DFT results

Compound, Symmetry, Case, Theory, Remark, Result, experiment
Ta3Be2, P4/mbm, -, r²SCAN, -, proportion of the equilibrium crystal habit covered by {001} faces 4.4 %, -
ScWN₂, P1̄, "neutral vacancy on the tungsten sublattice (V_W), W-rich limit", r²SCAN+rVV10, -, defect formation enthalpy ΔHf 0.5 eV, -
SrIr₄Bi₁₂, Im3̄, -, r²SCAN+rVV10, -, shear modulus G 40 GPa; Young's modulus of elasticity 104 GPa, -
SrRh2As2, I4/mmm, (116) surface, r²SCAN, -, surface formation energy 0.8 J m⁻², -
ω-Zr, -, (303̄1) surface plane, r²SCAN, -, electron work function 3.2 eV, Zr (P63/mmc): work function = 4 eV (approximate mid-value of reported values)
hexagonal antiperovskite Ba₃SbN, -, (213̄0) surface plane, r²SCAN, perhaps lowered by a distortion, surface formation energy 0.6 J m⁻², -
NaGeSbO5, C2/c, -, r²SCAN+rVV10, -, bulk modulus B 107 GPa, -
B₂Te₃, Imm2, -, r²SCAN+rVV10, -, formation energy from the elements 0.3 eV atom⁻¹, -